First-principles data

Within MACE-MPA-0 (machine-learned potential), Co4 Mo1 Ti5 in #123 is found to have an average volume per atom of 13.7 Å³/atom.
Pt1 Sb1 U1 in #194 was studied in PBEsol+SOC, where its net spin moment equals 0.63 μB per atom.
Within SevenNet-0 (machine-learned potential), Cr5 V3 in #123 is found to have an average volume per atom of 12.0 Å³/atom.
Within PBEsol, SrTiAs2O8 in C2/c (remark: doubtful) is found to have a directionally averaged hole effective mass (harmonic mean) of 5.653 m_0.
Within PBEsol, Co1 Gd1 Pb5 in #123 is found to have a mean density of states in a window of roughly ±0.2 eV centred on E_F of 0.703 states/eV per atom, a spin polarization ratio near the Fermi energy of -23.11 %, a Voigt–Reuss–Hill shear modulus of 14.95 GPa, a modulus of elasticity (Hill average) of 41.43 GPa, an elastic modulus C11 of 79.00 GPa and an elastic modulus C12 of 53.36 GPa.
Within PBEsol, Al3 Ir4 Mg1 Rh4 Zn4 in #111 is found to have a ΔH_f of -0.58 eV per atom.
Within PBEsol, Al1 Bi1 In1 P1 in #156 is found to have a ΔH_f of 0.00 eV per atom.
Ti2RuGe2 in P4/mbm was studied in PET-OMat-S (machine-learned potential), where its lowest ω_opt(Γ) (< 0 if imaginary) equals -27.33 cm⁻¹.